Calculations on CsCr2TiO8 (C2/m) with r²SCAN+U yield a Cr quadrupolar coupling magnitude of 4.63 MHz, a highest NQR transition frequency for Cr of 2.42 MHz, a Vzz(Ti) of -1.49 ×10²¹ V/m², a quadrupole asymmetry parameter for titanium of 0.79, a Ti quadrupolar coupling magnitude of 8.93 MHz and a highest NQR transition frequency for Ti of 1.78 MHz.